First-principles data

the gas-phase dissociative ionization e⁻ + PH(tBu) → PH + tBu⁺ + 2 e⁻ was studied in r²SCAN-D4//ωB97X-D3(BJ) (remark: not checked against measurements), where its thermodynamic threshold (T = 0 K) equals 9.12 eV.
A defect pair of a missing zinc atom and a silicon-on-gallium substitution in monoclinic IGZO [P2/m] (Ga and Zn ordered in rows, charge -1, atom: O with 2 Ga at 1.83 to 1.96 Å and 1 Zn at 1.91 Å, 2.1 Å from the defect) was studied in r2SCAN, where its ground-state partial charge on oxygen from Bader analysis equals -1.27 e and its O Bader charge variation ΔQ with respect to the perfect lattice equals 0.03 e.